Computed values

HSE06 predicts that AgMnTiSe4 [C2/m, monoclinic] (keeping the AgMnTiS4 lattice) has a calculated electronic band gap of 0.00 eV.
MS1 predicts that ZnIn4P4Se [R3m, rhombohedral] ((0001) in-plane biaxial strain of +2.4%) has a calculated electronic band gap of 0.83 eV.
r2SCAN predicts that ZnGeS3 [R-3] has a calculated electronic band gap of 1.33 eV.
HSE06 predicts that SmRhP [I41md, tetragonal] has a calculated electronic band gap of 0.00 eV.
r2SCAN+SOC predicts that Ba3Zn2Sn2Pb2 [Cm, monoclinic] has a calculated electronic band gap of 0.00 eV.
rVV10 gives CS2 [R-3c, rhombohedral] (under 1 GPa pressure) a calculated electronic band gap of 2.37 eV.
PBEsol predicts that CsSrH3 [Pm-3m, cubic] (-1% [001] uniaxial strain) has a calculated electronic band gap of 2.50 eV.
PBEsol gives YAuSnS3 [Cmcm, orthorhombic] ((001) in-plane biaxial strain of +1.5%) a calculated electronic band gap of 0.81 eV.
r2SCAN predicts that BaHfAs2O8 [P-3m1] (on the lattice of BaHfP2O8) (remark: doubtful: two programs disagree under PBEsol) has a calculated electronic band gap of 5.17 eV.
PBEsol gives CaLa3Au2Si2 [P1, triclinic] a calculated electronic band gap of 0.00 eV.
AM05 gives SrReF6 [R-3m, rhombohedral] a calculated electronic band gap of 1.52 eV.
PBEsol+SOC predicts that FeCl2F6 [R-3, rhombohedral] (under 6 GPa pressure) has a calculated electronic band gap of 0.00 eV.